DFT results

InGaAl2N4 [P3m1], (11-20) surface, 8.1 Å film by MACE-MPA-0 (machine-learned potential) => surface energy γ 1.47 J m⁻²
β-FeP4 [C2/c], (001) surface, 13.7 Å film by PET-OMat-S (machine-learned potential) => surface energy γ 0.77 J m⁻²
Fe$_{4}$Co (110) surface [I4/m], 4.4 Å thick by PET-OMat-S (machine-learned potential) => surface energy γ 2.58 J m⁻²
wurtzite gallium(III) arsenide (10-10) surface [P6$_{3}$mc], 6.9 Å thick by DFT (PBE) (remark: doubtful: it includes the strain energy of another functional's geometry) => surface energy γ 0.46 J m⁻² [lab value: GaAs (zinc-blende, F-43m): surface energy 0.86 J/m² ((110) face)]
WMoN$_{2}$ (11-20) surface [P3m1], 8.7 Å thick by r2SCAN+rVV10 => surface energy γ 1.63 J m⁻²
TiTaO4 [I41md], (110) surface, 9.5 Å film by PET-OMat-S (machine-learned potential) => surface energy γ 0.88 J m⁻²
Zr2CN [P4/mmm], (110) surface, 4.6 Å film by r2SCAN meta-GGA (remark: doubtful: it includes the strain energy of another functional's geometry) => surface energy γ 1.71 J m⁻²
Pt$_{3}$Se$_{4}$Te$_{2}$ (010) surface [C2/m], 3.9 Å thick by DFT (PBEsol) => surface energy γ 0.65 J m⁻²